DFT results

| Compound | Case | Theory | Remark | H binding energy, positive when bound, referenced to 2 separate H_i 4.9 Å into a-In2O3, E_F at the VBM of a-In2O3 [eV] | BE (positive if bound) vs. 2 separate interstitial H 4.9 Å into a-In2O3, E_F at the a-In2O3 gap centre [eV] | Binding energy (positive if bound) relative to 2 separate atoms of interstitial H 4.9 Å into the amorphous In2O3, Fermi level at the CBM of amorphous In2O3 [eV] |
|---|---|---|---|---|---|---|
| O vacancy decorated with 2 H atoms near the amorphous HfO2/amorphous In2O3 interface | a-In2O3 side of interface 1, d = 1.3 Å | HSE | one site in one model; a nearby site is lower; a lower state of another sort isn't counted; a lower structure may be missing; the passivant doesn't stay bonded at the defect; not checked against measurements | -2.11 | -2.11 | -2.11 |